Simulation summary

Ru deposition on an Ru(0001) substrate by thermal ALD with sequential exposures to Ru(MeNC(Me)NMe)2(CO)2 and CH3OH (doses: 10 Pa for 2 s then 100 Pa for 10 s, with 5 s purges, Me-amd: N,N'-dimethylacetamidinate) was studied in a mean-field microkinetic model on optB88-vdW//rev-vdW-DF2 (worse than guessing on published processes) (remark: this model missed its lab check; the precursor already loosens a ligand as it lands; the model has no sink for the precursor's carbon, so any that stays limits growth; no growth of Ru, with solid C favoured; that may be false, as this functional puts deposition too far uphill), where its net Ru GPC at 400 °C equals 0.0096 atoms/nm². a single tin adatom at a close-packed step of Rh(100) was studied in transition-state theory on r2SCAN+rVV10 with PBEsol's prefactor (remark: this method missed its lab check on barriers; the program warned about an electronic state; the slab's magnetism may be an artefact), where its rate constant k(25 °C) per path for terrace hops equals 0.45 s⁻¹, its rate constant k(100 °C) per path for terrace hops equals 170 s⁻¹, its rate constant k(250 °C) per path for terrace hops equals 140000 s⁻¹ and its rate constant k(400 °C) per path for terrace hops equals 6e+06 s⁻¹. O-site P in monoclinic gallium(III) oxide (at the O site with 3 Ga neighbors (average distance 1.91 Å), spin moment 1 μB in the +2 charge state and 0 μB in the +1 charge state, with the +1 charge state in a metastable structure) was studied in r²SCAN (remark: one charge is never the lowest (negative U)), where its mass-weighted atomic displacement between the relaxed +2 and +1 charge states equals 2.85 amu^½ Å and its largest single-atom relaxation between charge states +2 and +1 equals 0.18 Å. gaseous GaMeBr2 (name: dibromo(methyl)gallium) was studied in binary-encounter-Bethe (BEB) theory on G0W0 levels//ωB97X-D3(BJ) (remark: not checked against measurements), where its incident electron energy at maximum ionization cross section equals 66 eV. The F-vacancy pair (F_O–V_Hf) in zircon-type hafnium silicate (q = -1) was studied in r²SCAN (remark: such values missed their lab check, which had only other elements; the frozen core may make Hf's shifts 10 to 20% too large), where its Hf 4f initial-state CLS (binding-energy scale, perfect-crystal reference) of one atom at a distance of 2.9 Å from the defect centre equals -0.39 eV. the decomposition of CH3CH(CH3)OH* to CH3CH(CH2)OH* + H* on the (110) surface of molybdenum precovered with ethylbenzene at 1.7 molecules per square nanometer (1.75 nm² cell, PhEt: ethylbenzene) was studied in harmonic transition-state theory on optB88-vdW//rev-vdW-DF2 (remark: the same calculation in rev-vdW-DF2 missed its lab check on clean surfaces' barriers; the search may have missed a lower arrangement of the layer; may be too fast, as any rise to the separated fragments isn't counted), where its base-10 logarithm of the forward reaction rate constant in s⁻¹ at 200 °C equals 5.0, its base-10 logarithm of the forward reaction rate constant in s⁻¹ at 300 °C equals 6.4 and its base-10 logarithm of the forward reaction rate constant in s⁻¹ at 400 °C equals 7.3. Within PBE0-D3(BJ)//ωB97X-D3(BJ), the gas-phase reaction Hf(MeCp)2(CH3)2 + cyclo[CH2SiH2CH2SiH2] → Hf(CH2SiH2CH2SiH2(cyclo[CHCHCHCHC(CH3)]))(MeCp)(CH3)2 (second reactant: a molecular model of a carbosilane ring of two Si; surface modeled: a low-k organosilicate) (remark: not checked against measurements) is found to have a H(products) − H(reactants) at 298 K of 56.1 kJ/mol. The C-Na pair (C_Si–Na_i) in α-quartz silica in P3221 (minimum-energy configuration at every charge state) was studied in HSE (remark: not checked against measurements), where its algebraically smallest eigenvalue of Pij, the elastic dipole tensor, in the +1 charge state with EF at the valence-band edge (positive if the crystal expands) equals -10.1 eV, its middle eigenvalue of the elastic dipole tensor, charge state +1, EF at the valence band maximum (positive for lattice expansion) equals -7.4 eV and its largest elastic dipole eigenvalue at charge +1, Fermi energy at the valence-band maximum (positive if the lattice expands) equals -0.5 eV. the gas-phase ion-pair formation e⁻ + SeMe(NEt2) → Se(NEt2)⁺ + CH3⁻ + e⁻ was studied in PBE0-D3(BJ)//ωB97X-D3(BJ) (remark: not checked against measurements), where its thermodynamic threshold energy at 0 K equals 9.74 eV. The band of the antisymmetric La-O stretch of O bonded to three La and Mo (mixed with the bend of OH bonded to three La; skeletal bend at Mo bonded to Cl and four O; one mode per cell) at the reacting site after the step O-H* + MoO2Cl2 → O-MoO2Cl* + HCl on hydroxylated hexagonal La2O3(0001), with 10.0 OH per nm² (1.2 nm² cell) was studied in rev-vdW-DF2 (remark: not checked against measurements; one of several forms of this termination; the product may have lower forms; less sure, as it couples to atoms that were held), where its IIR per cell (E ⊥ surface) equals 0.0 km/mol. An H atom (neighbours Ga at 1.58 Å (which has 3 O); nearest O at 2.69 and 2.90 Å) at an O vacancy holding one H (charge 0; as H on metal; the missing O was bonded to 1 In and 2 Ga; nearest metals Ga at 1.7 Å, In at 2.1 Å, Ga at 2.4 Å, In at 3.0 Å and Ga at 3.6 Å) in non-crystalline In-Ga oxide of metal composition In:Ga = 1:2 was studied in HSE06 on r2SCAN geometries (remark: a learned potential made the glass; it may ionize in a larger cell; this form is never the stable one in HSE06), where its local s spin magnetization inside the PAW sphere equals 0.016 electrons. The recoil ejection of SiF from the surface of surface formed when 5.1 F atoms per nm² are added to clean Si(100) with p(2×2) dimer buckling (SiF group with 3 Si–Si bonds to the solid and its Si at 1.51 Å below the outermost atom, launched as a whole along the outward normal, 1.18 nm² surface cell, T = 0 K) was studied in r²SCAN, where its mean length of its Si-Si bonds to the surface before the kick equals 2.37 Å, its length of the group's internal Si-F bond before the kick equals 1.61 Å and its total Bader charge of the group before recoil equals -0.02 e. a (001) superlattice of perovskite BaTiO3 and CaTiO3 (1 and 1 cation planes in turn, stress-free, space group Aem2, pseudocubic axes a ≤ b) was studied in LDA (remark: the same calculation in PBEsol on the r2SCAN+rVV10 structure missed its lab check), where its electronic dielectric constant along a equals 6.18, its ε^∞_bb equals 5.56 and its c-axis electronic dielectric constant equals 6.17. The Mg-H pair (Mg_Ti–H_i) in rutile (titanium dioxide) (charge -1, C1 symmetry, local vibrational mode: the highest of 2, mainly a stretch of O-H) was studied in PBEsol at r2SCAN's lattice (remark: the perfect host has unstable modes in r2SCAN), where its ν_harm equals 3346 cm⁻¹. Within r2SCAN+rVV10, the etch step (*Ge)(*GeH)2GeBr + Br2(g) → (*GeH)2GeBr2 + *GeBr (Br2 breaking the Ge-Ge back bond) on Ge(110), with one H on each top Ge atom (1.36 nm² cell) (remark: not checked against measurements) is found to have a ΔE_ads before reaction (negative if bound) of -0.39 eV and a reaction energy from the separated reactants to the product of -1.38 eV. Within HSE, a substitutional fluorine impurity (F_O) in amorphous In-Ga-Zn-O of composition In:Ga:Zn = 5:1:6 (averaged across sites) (remark: a learned potential made the glass; not checked against measurements; a lower hop is often missed; one hop doesn't show how mobile it is) is found to have a lowest F hopping barrier, q = +1 of 1.73 eV.